* polar orthorhombic (Pca21) HfO2 with Sc on 3.12% of the cation sites and H on 1.56% of the anion sites, no applied stress, one SQS realization with cell contents Hf31ScO63H: r2SCAN+rVV10 (remark: not checked against measurements) bulk modulus (Voigt–Reuss–Hill average) 227 GPa, Hill shear modulus, GH 119 GPa
* polar orthorhombic (Pca21) ZrO2 with Sc on 12.5% of the cation sites and Nb on 12.5% of the cation sites, no applied stress, one SQS realization with cell contents Zr24Sc4Nb4O64: LDA (remark: not checked against measurements) bulk modulus (Voigt–Reuss–Hill average) 214 GPa, Hill shear modulus, GH 107 GPa
* La-doped polar orthorhombic ZrO2 (Pca2₁) with La on 6.25% of cation sites, compensating vacancies on 1.56% of O sites, and the dopants filling adjacent cation planes normal to b in turn, Zr30La2O63 periodic cell, no epitaxial constraint, relaxed lattice: LDA (remark: not checked against measurements) bulk modulus (Voigt–Reuss–Hill average) 212 GPa, Hill shear modulus, GH 98 GPa
* cadmium-doped HfO2 in the polar Pca2_1 phase, Cd on 3.12% of cation sites with compensating V_O on 1.56% of O sites, no applied stress, one SQS realization with cell contents Hf31CdO63: r2SCAN+rVV10 (remark: not checked against measurements) bulk modulus (Voigt–Reuss–Hill average) 223 GPa, Hill shear modulus, GH 113 GPa
* polar orthorhombic (Pca21) HfO2 with Gd on 3.12% of the cation sites and Nb on 3.12% of the cation sites, no applied stress, one SQS realization with cell contents Hf30GdNbO64: PBEsol (remark: not checked against measurements) bulk modulus (Voigt–Reuss–Hill average) 215 GPa, Hill shear modulus, GH 110 GPa
* Er-doped, O-deficient tetragonal ZrO2 (P42/nmc) with Er on 12.5% of cation sites and compensating vacancies on 3.12% of O sites, no applied stress, one SQS realization with cell contents Zr28Er4O62: r2SCAN+rVV10 (remark: not checked against measurements) bulk modulus (Voigt–Reuss–Hill average) 193 GPa, Hill shear modulus, GH 72 GPa
* polar orthorhombic (Pca21) ZrO2 with Y on 12.5% of the cation sites and Nb on 12.5% of the cation sites, stress-free, one quasi-random Zr24Y4Nb4O64 cell: LDA (remark: not checked against measurements) bulk modulus (Voigt–Reuss–Hill average) 209 GPa, Hill shear modulus, GH 103 GPa
* polar orthorhombic (Pca21) HfO2 with Al on 12.5% of the cation sites and compensating vacancies on 3.12% of the O sites, with the dopants clustered on neighbouring sites, stress-free, Hf28Al4O62 cell: LDA (remark: not checked against measurements) bulk modulus (Voigt–Reuss–Hill average) 202 GPa, Hill shear modulus, GH 99 GPa
* polar orthorhombic (Pca21) ZrO2 with In on 3.12% of the cation sites and Ta on 3.12% of the cation sites, no applied stress, one SQS realization with cell contents Zr30InTaO64: r2SCAN+rVV10 (remark: not checked against measurements) bulk modulus (Voigt–Reuss–Hill average) 208 GPa, Hill shear modulus, GH 108 GPa
* tetragonal (P42/nmc) ZrO2 with Si on 12.5% of the cation sites, with the dopants clustered on neighbouring sites, stress-free, Zr28Si4O64 cell: r2SCAN+rVV10 (remark: not checked against measurements; the tetragonal cell is distorted, and is tetragonal only on average) bulk modulus (Voigt–Reuss–Hill average) 184 GPa, Hill shear modulus, GH 70 GPa
* HfO2:Dy (18.8 cat%) in the monoclinic P21/c phase with compensating V_O on 4.69% of sites, no applied stress, one SQS realization with cell contents Hf26Dy6O61: r2SCAN+rVV10 (remark: not checked against measurements) bulk modulus (Voigt–Reuss–Hill average) 186 GPa, Hill shear modulus, GH 89 GPa
* polar orthorhombic (Pca21) HfO2 with B on 6.25% of the cation sites and compensating vacancies on 1.56% of the O sites, stress-free, one quasi-random Hf30B2O63 cell: PBEsol (remark: not checked against measurements) bulk modulus (Voigt–Reuss–Hill average) 198 GPa, Hill shear modulus, GH 96 GPa
* polar orthorhombic (Pca21) HfO2 with Fe on 12.5% of the cation sites and compensating vacancies on 3.12% of the O sites, stress-free, one quasi-random Hf28Fe4O62 cell: HSE06 (remark: not checked against measurements) bulk modulus (Voigt–Reuss–Hill average) 183 GPa, Hill shear modulus, GH 90 GPa
* polar orthorhombic (Pca21) Hf0.5Zr0.5O2 with Ta on 6.25% of the cation sites and N on 3.12% of the anion sites, no applied stress, one SQS realization with cell contents Hf15Zr15Ta2O62N2: r²SCAN (remark: not checked against measurements) bulk modulus (Voigt–Reuss–Hill average) 213 GPa, Hill shear modulus, GH 112 GPa
* Ba-doped, O-deficient tetragonal Hf0.75Zr0.25O2 (P42/nmc) with Ba on 3.12% of cation sites and compensating vacancies on 1.56% of O sites, no applied stress, one SQS realization with cell contents Hf23Zr8BaO63: r2SCAN+rVV10 (remark: not checked against measurements; the tetragonal cell is distorted, and is tetragonal only on average) bulk modulus (Voigt–Reuss–Hill average) 222 GPa, Hill shear modulus, GH 60 GPa
* Pca2_1 ZrO2:V with 12.5% V and 3.12% charge-compensating vacancies, both on the cation sublattice, no applied stress, one SQS realization with cell contents Zr27V4O64: HSE06 (remark: not checked against measurements; the polar phase is strongly distorted; uncertain, as one strain is very soft) bulk modulus (Voigt–Reuss–Hill average) 123 GPa, Hill shear modulus, GH 62 GPa